DFT results

We ran r2SCAN on Hf2Ni2Si3 (Cmcm) and found that its ΔHf is -0.76 eV atom⁻¹.

We ran r2SCAN+rVV10 on CuCd2Cl6 (C2/m) and found that its ΔHf is -1.18 eV atom⁻¹.

We ran r2SCAN on Au2InGa2 (P2_1/m) and found that its ΔHf is -0.17 eV atom⁻¹.

When Sr2LaGaO (P4/mmm) is calculated with r2SCAN+rVV10, the ΔHf is -1.44 eV atom⁻¹.

Experimentally, LaNi4Cu (P6/mmm) has a formation enthalpy of -34.2 kcal/mol, or -0.247 eV/atom (298 K, aluminum solution calorimetry). We ran r2SCAN on LaNi4Cu (P-6m2) and found that its ΔHf is -0.22 eV atom⁻¹.

When UPuFeRu (F-43m) is calculated with r2SCAN, the ΔHf is -0.15 eV atom⁻¹.

When TiWO4 (P2/m) is calculated with r2SCAN+U, the ΔHf is -2.63 eV atom⁻¹.

We ran r2SCAN+rVV10 on Ag4Sb3Te8 (C2/m) and found that its ΔHf is -0.03 eV atom⁻¹.

When K2OsCl4F2 (I4/mmm) is calculated with r2SCAN+rVV10, the ΔHf is -1.83 eV atom⁻¹.

We ran r2SCAN on Cu3Mn3S8 (R-3m) and found that its ΔHf is -0.63 eV atom⁻¹.

We ran r2SCAN on YAg3Ti4O12 (Im-3) and found that its ΔHf is -2.50 eV atom⁻¹.

We ran r2SCAN on Mg3Ni4P4 (Immm) and found that its ΔHf is -0.61 eV atom⁻¹.

When Rb6CaBr8 (R-3) is calculated with r2SCAN+rVV10, the ΔHf is -2.04 eV atom⁻¹.

We ran r2SCAN on TlYTe2O8 (C2/c) and found that its ΔHf is -1.67 eV atom⁻¹.

When Ba3Mn2TiO9 (P6_3/mmc) is calculated with r2SCAN+U, the ΔHf is -2.84 eV atom⁻¹.

When W5Mo4 (I4/mmm) is calculated with r2SCAN, the ΔHf is 0.01 eV atom⁻¹.

When Sc2HfP2 (P4/mbm) is calculated with r2SCAN, the ΔHf is -1.30 eV atom⁻¹.

When MgIr2Ge (P4/mmm) is calculated with r2SCAN, the ΔHf is -0.37 eV atom⁻¹.

When Nb3W2Mo (Cmmm) is calculated with r2SCAN, the ΔHf is -0.07 eV atom⁻¹.

When CaCuAu3 (I4mm) is calculated with r2SCAN, the ΔHf is -0.40 eV atom⁻¹.

We ran r2SCAN on KNaCaSn (F-43m) and found that its ΔHf is -0.36 eV atom⁻¹.

We ran r2SCAN on Mg4ZrAg (P4/mmm) and found that its ΔHf is -0.07 eV atom⁻¹.

When Y3Mg3AuZn2 (P-62m) is calculated with r2SCAN, the ΔHf is -0.46 eV atom⁻¹.

When La5Ni2In (I4/mcm) is calculated with r2SCAN, the ΔHf is -0.32 eV atom⁻¹.